DFT results

When a Cl atom (bonded to 2 Al) of intact adsorbed Al2Cl6 on bare Cu(111) slab (areal coverage of 1.14 per square nanometer) is calculated with PBEsol ΔSCF on r2SCAN+rVV10 geometries (remark: its lab check passed, but had no case like this; partly dissociated, with a bond stretched by over 18%; at best metastable, as a reacted form is lower), the core-level Cl 2p3/2 binding energy (from the Fermi level, calibrated to one measured line) is 199.97 eV. We ran PBEsol ΔSCF on r2SCAN+rVV10 geometries on a surface O atom (bonded to Si, and to Ti of the adsorbate; 0.3 Å below the adsorbate-free surface's top heavy atom) beside the adsorbed product of the step O-Ti(C5H5)(NMe2)2* + O3 → O-Ti(NMe2)2(C5H5O3)* (earlier: TiCp(NMe2)3 binds at O-H and loses NMe2 as HNMe2) on α-cristobalite SiO2(101) with 4.9 single silanols per nm² (coverage 0.61 per nm²) (remark: its lab check passed, but had no case like this; the product may have lower forms) and found that its core-level O 1s binding energy (from the vacuum level of the adsorbate-free surface, calibrated to one measured line) is 536.78 eV and its core-level O 1s binding-energy shift (relative to the substrate's own line) is -1.16 eV. We ran RPBE on r2SCAN geometries on Na on W's site in amorphous W39Si23N38 (mean over sites) (remark: not checked against measurements; a learned potential made the glass; only 2 sites gave a value; sites were chosen for an easy hop of the host's atom) and found that its barrier to hop into a neighbouring W vacancy is 0.59 eV. We ran r2SCAN ΔSCF on the germanium-titanium pair (Ge_Si–Ti_Si) in 4H-SiC (4H polytype, charge 0, on the Si site with 4 C at 1.89 to 1.90 Å and the Si site with 4 C at 1.88 to 1.89 Å, atom: Ti with 4 C at 2.00 to 2.01 Å, part of the defect) (remark: such values missed their lab check, which had only other elements) and found that its core-level Ti 2p binding-energy shift (relative to Ti on Si's site at charge 0) is -0.04 eV, its initial-state part of the Ti 2p shift (relative to Ti on Si's site at charge 0) is -0.04 eV and its final-state (screening) part of the Ti 2p shift (relative to Ti on Si's site at charge 0) is 0.00 eV. We ran harmonic transition-state theory on rev-vdW-DF2 on the reaction Rh(EtCp)(chd)* → Rh(cyclo[CH2CHCHCHCHCH])(EtCp)* + H* on Rh(211) precovered with 1.1 (EtCp) per nm² (1.78 nm² cell, chd: 1,3-cyclohexadiene) (remark: this method missed its lab check on clean surfaces' barriers; may be too fast, as any rise to the separated fragments isn't counted) and found that its log10 of the reaction probability per collision from the gas (300 °C, if the layer doesn't block it) is 0.0. We ran ωB97M-V/SMD//B3LYP-D4 with no outer waters on the aqueous [TiO(C2H5NO2)2(H2O)3]²⁺ ion (distorted octahedral, singlet, ligand bound by 2 carboxyl O, protonated at amine N ×2; ligand, in any protonation state: glycinate) and found that its HOMO energy is -10.832 eV, its LUMO energy (may be a diffuse state) is 0.126 eV, its continuum solvation energy is -931.5 kJ/mol and its dipole moment (about the center of mass) is 23.94 D. When the carbon-carbon pair (C_Ge–C_Ge) in alpha-Ge (total magnetic moment 1 μB for q = -1 and 0 μB for q = -2) is calculated with DD-r2SCAN (remark: the spin is unsure; the pair isn't bound at some charges; such values missed their lab check), the vertical photoionization energy (electron release from charge -2) is 0.19 eV and the vertical emission energy if radiative (hole capture at charge -2) is 0.51 eV. When vapor-phase GeH2 insertion into a bond of MoO2Cl2 producing MoO2(GeH2Cl)Cl is calculated with ωB97X-D3(BJ), the Mo-Cl distance (reacting bond in the first reactant) is 2.24 Å, the Mo-Cl Mayer bond order (reacting bond in the first reactant) is 1.00 and the Hirshfeld charge on the Mo in the first reactant is 0.89 e. When the reaction CH3CH(CH3)OH* → CH3C(CH3)OH* + H* on Ir(111) precovered with 7.8 CO per nm² (1.03 nm² cell) is calculated with optB88-vdW//rev-vdW-DF2 (remark: the same calculation in rev-vdW-DF2 missed its lab check on clean surfaces' barriers; the layer rearranges into a higher form than its reference, and a lower one may exist; the barrier may be too high, as the path starts above the reactants' lowest state; the barrier may be too low, as DFT didn't follow the whole path), the activation barrier from the adsorbed reactant is 0.74 eV. We ran DD-PBE0 on HSE06 geometries on the boron-selenium pair (B_Si–Se_Si) in diamond cubic Si [Fd-3m, #227] (charge 0, spin 1/2, about Cs symmetry, nucleus: Se with 1 B at 2.38 Å and 3 Si at 2.51 to 2.54 Å, part of the defect, 2.53 Å from the atom with the most spin) (remark: probably depends on the cell's size) and found that its net spin on the atom (in its Voronoi cell) is 0.028 electrons. When a shorted capacitor of polar (Pca21) Hf0.5Zr0.5O2 (001) between Mo(110) electrodes (8 cation planes thick, ordered alloy, bcc Mo strained to fit the film, abrupt single-domain model, polarization counted from cubic fluorite, with Nb in place of all the outermost cations and 1/2 O added for each outermost cation at its top interface, polarized away from the top interface) is calculated with PBEsol on r2SCAN+rVV10 geometries (remark: not checked against measurements), the shift of the top interface's electron barrier from the stoichiometric interface's is 0.50 eV. When a near-interface V_Ga for SiO2 on polar-face Al0.25Ga0.75N (depth 3.2 Å into Al0.25Ga0.75N from interface 1 (metal-face Al0.25Ga0.75N(0001)/SiO2 interface), bonded to 4 N) is calculated with HSE06 (remark: one site in one model; shallow levels aren't counted; a broken-symmetry spin state), the stable charge with the Fermi level at the VBM of Al0.25Ga0.75N is 1 e and the stable charge with the Fermi level at the CBM of Al0.25Ga0.75N is -3 e. We ran r2SCAN on a self-supporting film (orientation (100), thickness 0.56 nm) of PdSi [Pnma, #62] (8 atomic planes, both surfaces ending in Si 0.97 Å above the adjacent Pd plane as cut, current in the [010] direction at 300 K, from atomic-sphere projections) and found that its share of the ballistic conductance (layer 1 from the top, Si) is 8.2 %, its share of the ballistic conductance (layer 2 from the top, Pd) is 17.2 %, its share of the ballistic conductance (layer 3 from the top, Pd) is 17.6 % and its share of the ballistic conductance (layer 4 from the top, Si) is 7.0 %. When three-coordinated Si bonded to one Ge, one O and one Si near the interface of HfO2/SiO2 on Si0.5Ge0.5(001) biaxially strained to Si (0.4 Å into the Si0.5Ge0.5 from interface 4, the lower (001) face of Si0.5Ge0.5 against SiO2, total charge 0, reaction: Si-H + H2O → Si-OH + H2) is calculated with r2SCAN + transition-state theory with a kT/h prefactor (remark: one path at one site in one model; not checked against measurements), the log10 of the zero-point-corrected forward rate per second (at 125 °C) is -15.4 and the log10 of the zero-point-corrected forward rate per second (at 400 °C) is -3.6. When the beryllium-phosphorus pair (Be_In–P_In) in zinc-blende InP (charge -1, Cs symmetry, local vibrational mode: the 2nd highest of 13 found about its light atoms) is calculated with HSE06 at r2SCAN's lattice (remark: further local modes may be missing; the cell may be too small), the harmonic wavenumber (64-site cell, one k-point) is 479 cm-1. When the reaction Hf-O + H2S → Hf-SH + H-O of one molecule with one Hf-O bond in HfO2 (amorphous) (attack on the Hf of one HfO6 unit, at a 2.08 Å bond selected for a low-lying TS and product, leaving O shared by 3 Hf at 106° and 147° to that bond) is calculated with rev-vdW-DF2 on r2SCAN+rVV10 geometries (remark: not checked against measurements; a learned potential made the glass; other bonds change too; the search is unsure in glasses with a metal), the energy of the molecule beside the bond before it reacts (relative to the free gas and the empty glass) is 0.47 eV. We ran transition-state theory on HSE06-D3(BJ)//r2SCAN+rVV10 with a ωB97M-V cluster correction on the etch step (*Ge)2(*GeH)Si(OH) + H2O(g) + H2O(g) → (*Ge)(*GeH)Si(OH)2 + *GeH + H2O(g) (H2O breaking the Si-Ge back bond, with a second H2O as the proton's relay) on (100) surface of Si0.5Ge0.5 whose dimers each carry OH on silicon and H on germanium, on alternate sides of the row (Si site, starting coordination 1 O (1.66 Å) + 3 Ge (2.39, 2.39, 2.46 Å), rupture of the 2.39 Å bond, lateral cell area 1.22 nm²) (remark: r2SCAN+rVV10 missed its lab check on barriers; one random arrangement of the alloy) and found that its log10 of the rate constant of crossing the barrier in s⁻¹ (from the adsorbed state, 25 °C) is -15.7, its log10 of the rate constant of crossing the barrier in s⁻¹ (from the adsorbed state, 250 °C) is -4.1 and its log10 of the rate constant of crossing the barrier in s⁻¹ (from the adsorbed state, 600 °C) is 2.0. We ran r2SCAN on a Ga atom (neighbours O at 1.84, 1.89 and 1.89 Å; H at 1.60 Å; nearest metal Zn at 2.84 Å; 1.6 Å from the defect) at an O vacancy holding one H (charge 0; as H on metal; the missing O was bonded to 2 Ga and 2 Zn; nearest metals Ga at 1.7 Å, Ga at 1.9 Å, Zn at 2.2 Å, Zn at 2.4 Å and Zn at 3.5 Å) in amorphous oxide of Ga and Zn in the atomic ratio 1:1 (remark: not checked against measurements; a learned potential made the glass; this method's Ga and In couplings were 30 to 70% too small in two measured radicals; the isotropic part lacks core polarization; this form is never the stable one in HSE06) and found that its isotropic ⁶⁹Ga hyperfine coupling is 294 MHz, its principal ⁶⁹Ga hyperfine value (smallest in size) is 279 MHz, its principal ⁶⁹Ga hyperfine value (middle in size) is 281 MHz and its principal ⁶⁹Ga hyperfine value (largest in size) is 321 MHz. We ran harmonic transition-state theory on rev-vdW-DF2 on the reaction Si2H6* → 2 SiH3* on Ni-terminated δ-Ni2Si(100) (axes b < a < c) precovered with 5.7 Cl per nm² (A = 1.05 nm²) (remark: this method missed its lab check on clean surfaces' barriers; the layer rearranges into a higher form than its reference, and a lower one may exist; it may split as it lands; a lower path, on which other bonds change too, may exist) and found that its log10 of the forward rate constant in s⁻¹ (200 °C) is 1.7, its log10 of the forward rate constant in s⁻¹ (300 °C) is 3.5 and its log10 of the forward rate constant in s⁻¹ (400 °C) is 4.8. We ran r2SCAN with a full core hole on an O atom (neighbours Ga at 1.89 Å (which has 4 O), Ga at 1.93 Å (4 O), Ga at 1.98 Å (4 O); 2.02 Å from the defect) at an O vacancy (charge +2; the missing O was bonded to 3 Ga; nearest metals Ga at 2.3 Å, Ga at 2.3 Å, Ga at 2.5 Å, Ga at 3.1 Å and Ga at 3.1 Å) in amorphous Ga2O3 (1 eV broadening, energy scale calibrated to ZnO's measured peak) (remark: such values missed their lab check; a learned potential made the glass) and found that its onset of the O K-edge absorption (where the cross-section reaches 0.25 Mb) is 532.78 eV, its centroid of the O K-edge absorption (over 528 to 548 eV) is 538.47 eV, its peak energy of the O K-edge absorption (1st of 3 peaks) is 534.2 eV, its peak energy of the O K-edge absorption (2nd of 3 peaks) is 537.7 eV and its peak energy of the O K-edge absorption (3rd of 3 peaks) is 544.2 eV. We ran ωB97M-V//ωB97X-D3(BJ) on the gas-phase dissociation CoCp(CO)(N2)⁻ (in loosely held pieces) → Co(CO)(N2) + Cp⁻ (remark: not checked against measurements; the double hybrid and the other functionals disagree; spin-contaminated) and found that its dissociation energy at 0 K is 1.98 eV. We ran B3LYP-D4/C-PCM on the second transition state for Al–As bond cleavage in AlCl2(H2O)-AsH2 (AlAs cluster model) by HF in aqueous solution (3 further explicit waters, etchant at 1 mol/L, direct path with no adduct; at this point: Al-F forms, Al-As breaks and 2 H transfers) and found that its Al-As distance (bond to the leaving group) is 2.539 Å, its magnitude of the imaginary frequency is 80 cm-1, its Al-F distance (forming bond) is 2.718 Å and its angle between the forming bond and the bond to the leaving group is 171 degrees. When the band of the in-plane vibration of H bonded to three Ru (the lower in wavenumber of 2 such; one mode per cell) at the reacting site after the step NMe2* → MeN=CH2* + H* (earlier: NMe2 is adsorbed alone) on bare ruthenium (0001) substrate (simulation cell of 1.0 nm²) is calculated with r2SCAN+rVV10 (remark: such values missed their lab check in r2SCAN+rVV10; the product may have lower forms), the harmonic wavenumber is 804 cm-1 and the harmonic wavenumber with D in place of H is 569 cm-1. We ran r2SCAN on an O atom (bonded to 3 Ga; 2.80 Å from the defect) at interstitial H (charge -1; as a hydroxyl; nearest metals Ga at 2.4 Å, Ga at 2.5 Å, Ga at 2.5 Å, Ga at 2.7 Å and Ga at 2.9 Å) in amorphous oxide of Ga and Zn in the atomic ratio 5:1 (remark: not checked against measurements; a learned potential made the glass; metals trap two of the electrons; includes a lasting rearrangement of the glass; without the cell's charged background, about 0.2 eV higher per unit of positive charge; with the core hole its sign may differ) and found that its initial-state O 1s binding-energy shift (relative to its element's mean in the defect-free film) is -0.46 eV and its initial-state O 1s binding-energy shift (relative to the same atom without the defect) is -0.73 eV. When the reactant complex of the gas-phase ligand exchange Ta((CH3)3CN)(N(CH3)2)3 + AlH(CH3)2 → TaH((CH3)3CN)(N(CH3)2)2 + Al(N(CH3)2)(CH3)2 (spin multiplicity 1) is calculated with ωB97X-D3(BJ), the Ta-N distance (bond that the reaction breaks) is 1.98 Å, the Ta-N Mayer bond order (bond that the reaction breaks) is 1.20, the Al-H distance (bond that the reaction breaks) is 1.70 Å, the Al-H Mayer bond order (bond that the reaction breaks) is 0.55, the Ta-H distance (bond that the reaction forms) is 2.06 Å and the Ta-H Mayer bond order (bond that the reaction forms) is 0.39. When K on Mo's site in 3R-MoS2 [R3m] is calculated with r2SCAN+rVV10 (remark: this charge state isn't settled), the Bader charge of the K atom (defect charge -1) is 0.65 e. We ran TASK on r2SCAN geometries on cubic SrTiO3 (Pm-3m) with F/(F+O) = 4.17% (2.1×10²¹ cm⁻³) (without spin-orbit coupling, periodic arrangement of neutral dopant atoms, undoped bulk r2SCAN cell dimensions) (remark: not checked against measurements; forms that distort the whole host were lower) and found that its Fermi level above the conduction band edge (undoped host with as many electrons in rigid bands) is 0.203 eV and its density of states at the Fermi level (undoped host with as many electrons in rigid bands) is 1.7e+22 per eV per cm³. When gaseous ScCl2(NMe2) (name: dichloro(dimethylamido)scandium) is calculated with ωB97M-V//ωB97X-D3(BJ) (remark: not checked against measurements), the vertical ionization energy is 8.86 eV, the adiabatic ionization energy is 8.24 eV, the vertical electron affinity is 0.84 eV, the adiabatic electron affinity is 1.13 eV and the anion vertical detachment energy is 1.32 eV. When the magnesium-hydrogen pair (Mg_Zr–H_i) in monoclinic ZrO2 (charge 0, spin 1/2, about C1 symmetry, nucleus: Zr with 7 O at 2.05 to 2.31 Å, 2.12 Å from the atom with the most spin) is calculated with HSE06 (remark: this charge is never the stable one; the isotropic part is numerically unsure by about 3 MHz; the isotropic part lacks core polarization), the principal ⁹¹Zr hyperfine value (smallest in size) is 9.32 MHz, the principal ⁹¹Zr hyperfine value (middle in size) is 10.3 MHz and the principal ⁹¹Zr hyperfine value (largest in size) is 11.2 MHz. When the boron-germanium pair (B_C–Ge_C) in C [Fd-3m, #227] (charge 0, spin 1/2, about C3v symmetry, nucleus: B with 3 C at 1.54 Å and 1 Ge at 1.86 Å, part of the defect and with the most spin) is calculated with r2SCAN on HSE06 geometries, the quadrupole coupling eQVzz/h of ¹¹B is 1.96 MHz and the net spin on the atom (in its Voronoi cell) is 0.272 electrons. When the 10 non-hydroxyl O atoms (those within 4 Å of the defect) at interstitial H (charge -1; as a hydroxyl; nearest metals In at 2.6 Å, In at 2.7 Å, In at 2.7 Å, In at 2.8 Å and In at 2.9 Å) in a-In2O3 is calculated with r2SCAN (remark: not checked against measurements; a learned potential made the glass; it may ionize in a larger cell; metals trap two of the electrons, and in HSE06 such forms are almost never as stable as charge +1; includes a lasting rearrangement of the glass; without the cell's charged background, about 0.2 eV higher per unit of positive charge), the mean initial-state O 1s binding-energy shift (relative to the same atoms without the defect) is -0.15 eV. When an As-substituted Si dangling-bond site (two Si and one O back-bonds) near the HfO2/Si(001) interface (distance from interface 1 0.5 Å, within Si, upper (001) face adjoining HfO2) is calculated with HISS (remark: one site in one model; a metastable level in HSE06; the same calculation in HSE06 missed its lab check), the transition level above valence band of Si (0/-1) is 1.14 eV and the transition level above valence band of Si (-1/-2) is 1.21 eV.